When Cl trapped at a vacancy of Al in nickel monoaluminide (Pm-3m, no. 221) (Cl next to 8 Ni and 5 Al) is calculated with r2SCAN (remark: rough, from a coarse k-mesh), the trace of the relaxation volume tensor is 6.7 Å3.